When Nb$_2$Rh$_3$Zn [No. 123] is calculated with DFT-r2SCAN, the formation energy is -0.5 eV per atom. We ran DFT-r2SCAN on Sr$_2$RhPt$_3$Ge$_4$ [No. 115] and found that its formation energy is -0.8 eV per atom. We ran DFT-r2SCAN on Ti$_5$Pt$_4$Ga [No. 123] and found that its formation energy is -0.9 eV per atom. When InWO4 [Cmmm] is calculated with r²SCAN+U, the formation energy is -2.1 eV per atom. When Zr$_3$Cu$_2$Zn$_7$ [No. 166] is calculated with DFT-r2SCAN, the formation energy is -0.3 eV per atom. We ran r²SCAN+rVV10 on K6TeCl4 [Cmcm] and found that its formation energy is -2.0 eV per atom. When Sr$_2$PdScO$_6$ [No. 14] is calculated with DFT-r2SCAN, the formation energy is -2.4 eV per atom. We ran DFT-r2SCAN on PbPdNpO6 [P-31c] and found that its formation energy is -1.8 eV per atom. We ran DFT-r2SCAN on ScHfNi [No. 62] and found that its formation energy is -0.4 eV per atom. When Sc$_4$Pt$_2$Ag$_3$ [No. 164] is calculated with DFT-r2SCAN, the formation energy is -0.7 eV per atom. We ran r²SCAN+rVV10 on Rb3AuAt2 [Immm] and found that its formation energy is -1.0 eV per atom. When Sr$_2$MnNbO$_6$ [No. 139] is calculated with r²SCAN+U, the formation energy is -3.0 eV per atom. We ran DFT-r2SCAN on Ni$_5$InAs [No. 123] and found that its formation energy is -0.2 eV per atom. We ran DFT-r2SCAN on Fe3Pt [R-3m] and found that its formation energy is -0.1 eV per atom. When C$_8$H$_{12}$N$_2$O$_2$ [No. 14] is calculated with r²SCAN+rVV10, the formation energy is -0.1 eV per atom. We ran r²SCAN+U on Li2MnP4O12 [Pnma] and found that its formation energy is -2.5 eV per atom. We ran DFT-r2SCAN on Eu$_2$RhPdGa$_4$ [No. 38] and found that its formation energy is -0.7 eV per atom. When Hg$_2$TcO$_4$ [No. 121] is calculated with r²SCAN+rVV10, the formation energy is -1.0 eV per atom. We ran r²SCAN+U on KPuMo$_2$O$_8$ [No. 164] and found that its formation energy is -2.4 eV per atom. When ZrTe$_2$Br$_5$ [No. 12] is calculated with r²SCAN+rVV10, the formation energy is -1.1 eV per atom. We ran r²SCAN+rVV10 on Tl$_3$UGe$_2$Te$_6$ [No. 12] and found that its formation energy is -0.4 eV per atom. We ran DFT-r2SCAN on YSc$_3$P$_3$ [No. 198] and found that its formation energy is -1.4 eV per atom. When HgCdTe$_2$ [No. 62] is calculated with r²SCAN+rVV10, the formation energy is -0.2 eV per atom. We ran DFT-r2SCAN on Bi2InO4Cl [P4/mmm] and found that its formation energy is -1.5 eV per atom. We ran DFT-r2SCAN on NiRh$_6$Ga$_5$ [No. 71] and found that its formation energy is -0.6 eV per atom. We ran r²SCAN+rVV10 on KLiPa$_2$S$_6$ [No. 146] and found that its formation energy is -1.7 eV per atom. When Zr$_2$Ni$_9$Sn [No. 123] is calculated with DFT-r2SCAN, the formation energy is -0.3 eV per atom. We ran DFT-r2SCAN on La6Co13Tl [I4/mcm] and found that its formation energy is -0.1 eV per atom. When CaLa$_2$ThN$_4$ [No. 139] is calculated with DFT-r2SCAN, the formation energy is -1.6 eV per atom. We ran DFT-r2SCAN on ScMn$_4$B$_4$ [No. 86] and found that its formation energy is -0.4 eV per atom. We ran r²SCAN+rVV10 on Rb$_6$HBr$_3$F$_2$ [No. 12] and found that its formation energy is -2.0 eV per atom. We ran DFT-r2SCAN on La$_2$ZnPdO$_6$ [No. 148] and found that its formation energy is -2.4 eV per atom.